Crystal, Symmetry, System, Theory, Result
InGa2Al3P6, #8, +0.8% uniaxial deformation along [001], PBEsol, longest distance from P to its first shell of neighbours 2.532 Å; mean transverse strain -0.264 %
InGa4P5, #44, +3% uniaxial deformation along [100], PBE, longest distance from P to its first shell of neighbours 2.561 Å; mean transverse strain -0.659 %
B6N5P, Cm, -2% biaxial strain in the (010) plane, r²SCAN, longest distance from P to its first shell of neighbours 1.815 Å; strain normal to the (010) plane 0.535 %
In5P4As, #44, +1.5% uniaxial deformation along [010], PBE, longest distance from P to its first shell of neighbours 2.598 Å; mean transverse strain -0.400 %
In2PAs, #8, -1% uniaxial deformation along [100], PBE, longest distance from P to its first shell of neighbours 2.614 Å; mean transverse strain 0.282 %
cesium dihydrogen phosphate, #4, ε_biax = -1.6% in the (001) plane, PBEsol, longest distance from P to its first shell of neighbours 1.570 Å; strain normal to the (001) plane 1.496 %
TaNbP2, #44, ε_biax = +2% in the (100) plane, PBEsol, longest distance from P to its first shell of neighbours 2.545 Å; strain normal to the (100) plane -1.674 %
CsCrP2Se7, #5, +1% uniaxial deformation along [100], PBE, longest distance from P to its first shell of neighbours 2.334 Å; mean transverse strain -0.298 %
Co2P, Pnma, -0.75% uniaxial strain along [001], PBEsol, longest distance from P to its first shell of neighbours 2.500 Å; mean transverse strain 0.308 %
TaPO5, C2/c, -2.4% biaxial strain in the (100) plane, r²SCAN, longest distance from P to its first shell of neighbours 1.534 Å; strain normal to the (100) plane 0.420 %
In4PAs3, #25, ε_biax = +3.6% in the (001) plane, PBE, longest distance from P to its first shell of neighbours 2.645 Å; strain normal to the (001) plane -3.997 %
β-magnesium pyrophosphate, -, ε_biax = -1.6% in the (001) plane, PBEsol, longest distance from P to its first shell of neighbours 1.573 Å; strain normal to the (001) plane 1.385 %